Calculated properties

beryllium- and hafnium-codoped wurtzite GaN, with 16.7% and 16.7% of cation sites occupied, respectively, zero external stress, random alloy modelled by one Ga32Be8Hf8N48 SQS / LDA (remark: not checked against measurements) / static permittivity perpendicular to c (at fixed strain): 11.15 / static permittivity along c (at fixed strain): 15.04
wurtzite-type BeO with zinc substituted on 25% of the cation sites, zero external stress, random alloy modelled by one Be36Zn12O48 SQS / LDA (remark: not checked against measurements) / static permittivity perpendicular to c (at fixed strain): 7.61 / static permittivity along c (at fixed strain): 8.41 / optical permittivity perpendicular to c: 3.43 / optical permittivity along c: 3.51
scandium-doped wurtzite ZnO (12.5% of the cation sites) with 6.25% compensating cation vacancies, zero external stress, random alloy modelled by one Zn39Sc6O48 SQS / HSE06 (remark: not checked against measurements) / static permittivity perpendicular to c (at fixed strain): 8.22 / static permittivity along c (at fixed strain): 10.63
strontium- and silicon-codoped wurtzite GaN, with 25% and 25% of cation sites occupied, respectively, zero external stress, random alloy modelled by one Ga24Sr12Si12N48 SQS / r2SCAN (remark: not checked against measurements) / static permittivity perpendicular to c (at fixed strain): 13.69 / static permittivity along c (at fixed strain): 18.89
wurtzite AlN with In on 16.7% of the cation sites and La on 16.7% of the cation sites, stress-free, one quasi-random Al32In8La8N48 cell / PBEsol / static permittivity perpendicular to c (at fixed strain): 12.76 / static permittivity along c (at fixed strain): 14.82